First-principles data

Calculations on orthorhombic copper indium oxide (Pna21, No. 33) (at 8 GPa) with PET-OMAD-S (machine-learned potential) yield an enthalpy relative to the P4mm structure of -86.96 meV/atom.